Simulation summary

[DFT-PBEsol] tetragonal ZnAgCu [No. 107] (remark: without LO-TO splitting): top zone-centre optical mode = 191 1/cm
[DFT-r2SCAN] Zr3Al [P63/mmc] (remark: without LO-TO splitting): top zone-centre optical mode = 264 1/cm